Simulation summary

| compound | system | method | remark | result |
|---|---|---|---|---|
| one Ni atom on free-standing single-layer h-BN with a tetravacancy (one N and its three neighbours) having 6 H-terminated rim atoms, one H each | at its final position after adsorption | r²SCAN+rVV10 | this method missed its lab check | distance from the sheet's mid-plane 1.58 Å |
| a-Al₂O₃ (7.2 OH/nm²) | reaction [C2H3O2]* + AlMe3 → Me* + [C2H3O2]AlMe2* (AlMe3 = trimethylaluminium) at a full inhibitor layer of acetic acid (bound by AcOH + OH* → C2H3O2* + H2O; 5.4 per nm²), less one molecule per cell,, in-plane cell area 1.11 nm², pressure of the gas 10 Pa | transition-state theory on ωB97M-V//r²SCAN+rVV10 | not checked against measurements; a chelated product may be lower; one patch of a glass that a learned potential made; other bonds change too; the product can fall back, so it assumes a further step that takes 1 s; the reference layer relaxed to a lower form; the slab has a lower form; with estimated vibrations | log10 of the net rate per site in s⁻¹, ignoring competing reactions (150 °C) -14.1; log10 of the net rate per site in s⁻¹, ignoring competing reactions (250 °C) -12.1; log10 of the net rate per site in s⁻¹, ignoring competing reactions (350 °C) -12.5 |
| zb-GaN:Mg,Ta with Mg on 33.3% and Ta on 16.7% of cation sites | cell and ions relaxed to zero stress, single Ga₂₄Mg₁₆Ta₈N₄₈ SQS cell | HSE06 on r²SCAN+rVV10 geometries | this method missed its lab check | calculated band gap (counting any defect levels) 1.81 eV |
| conversion of adsorbed Ti(NH)I₄ and adsorbed hydrogen into adsorbed Ti(NH)I₃ and adsorbed HI on N/Ti-terminated TiN(100) | - | rev-vdW-DF2 | the barrier may be too low, as DFT didn't follow the whole path | Ti-I distance in the transition state (breaking bond) 3.18 Å; I-H distance in the transition state (forming bond) 1.72 Å; magnitude of the transition state's imaginary frequency (rigid slab) 209 cm-1; net Bader charge on the adsorbate in the transition state -0.86 e; zero-point correction to the forward barrier -0.03 eV |